Calculations on the reaction tBuCOOH → O2CtBu* + H* (by O-H scission, opening one of the surface's Si-O bonds; tBuCOOH = pivalic acid) on amorphous SiO<sub>2</sub> with 4.1 OH/nm² (A = 1.45 nm² per cell) with ωB97M-V//r2SCAN+rVV10 (remark: r2SCAN+rVV10 missed its lab check on barriers; one patch of a glass that a learned potential made; the slab has a lower form) yield an activation barrier (from the adsorbed state) of 1.20 eV and a transition-state energy (relative to the separated reactants) of -0.10 eV. Calculations on the reaction BuSH → SBu* + H* (by S-H scission, opening one of the surface's Si-Si bonds; BuSH = butanethiol) on Si(100)-(2×1):OH,H (one pair per dimer, OH confined to one side of the dimer row) (A = 1.18 nm² per cell) with HSE06-D3(BJ)//r2SCAN+rVV10 (remark: r2SCAN+rVV10 missed its lab check on barriers) yield an activation barrier (from the adsorbed state) of 1.57 eV and a transition-state energy (relative to the separated reactants) of 0.86 eV. Calculations on the reaction SnH4(g) → SnH3* + H* (dissociative adsorption; SnH3 goes to the Ge atom and H to the Si atom) at the two atoms of one dimer (bare Si and bare Ge) on 2×1 reconstruction of the clean Si(001) surface (A = 2.36 nm² per surface cell) with rev-vdW-DF2//r2SCAN+rVV10 (remark: r2SCAN+rVV10 missed its lab check on barriers; a barrierless path may exist) yield an activation barrier (from the adsorbed state) of 0.09 eV, a transition-state energy (relative to the separated reactants) of -0.53 eV and a reverse barrier of 1.49 eV. Calculations on the reaction N-Si(SiCl3)Cl2* + NH3 → N-Si(SiCl3)Cl(NH2)* + HCl (co-reactant's ligand exchange; following N-H* + Si2Cl6 → N-Si(SiCl3)Cl2* + HCl; the grafted Si is bonded to one NH of the surface; SiCl3 = trichlorosilyl) on β-Si<sub>3</sub>N<sub>4</sub>(0001) substrate with reactive-site densities of 6.0 NH<sub>2</sub>/nm² and 6.0 NH/nm² (A = 1.50 nm² per surface cell) with RPBE//r2SCAN+rVV10 (remark: r2SCAN+rVV10 missed its lab check on barriers; the saddle may be that of another motion) yield an activation barrier (from the adsorbed state) of 0.42 eV, a transition-state energy (relative to the separated reactants) of 0.54 eV, a reverse barrier (from an intermediate) of 0.10 eV and an overall barrier (largest rise from any state to a later one, desorption included) of 0.62 eV. With r2SCAN+rVV10, we obtain for the reaction SiH2* → Si* + H2(g) (elimination from an adsorbed fragment; the group's H leaves with one of its own H atoms) bridging neighbouring atoms of two dimers in one row (Ge and Ge) on (001)-(2×1) surface of Ge, clean away from the reaction site (A = 2.56 nm² per surface cell) (remark: not checked against measurements) an activation barrier of 1.92 eV and a reverse barrier (from the adsorbed products) of 0.82 eV. With r2SCAN+rVV10, we obtain for the reaction SiHCl(g) → SiHCl* (addition to dangling bonds; one Si atom bonds to the bare site) at a bare C atom on otherwise H-covered (000-1) surface of 4H-SiC (neighbouring C atom carrying H, lateral cell area 0.98 nm²) (remark: this method missed its lab check on barriers; no saddle was found) an activation barrier (from the start of the path) of 0.00 eV.